r2SCAN+rVV10 gives the reaction O-Co(C5H5)* + H2 → O-CoH* + CpH (co-reactant's ligand exchange; following O-H* + CoCp2 → O-Co(C5H5)* + CpH; the grafted Co is bonded to one O and one OH of the surface) on α-cristobalite SiO2(101) with single silanols (one OH per surface Si) at 4.9 per nm² (1.63 nm² cell) (remark: this method missed its lab check on barriers; a spin crossing wasn't calculated; its electronic state is in doubt; the reference surface isn't in its lowest form) a relative energy of the transition state (zero = separated reactants) of 0.31 eV.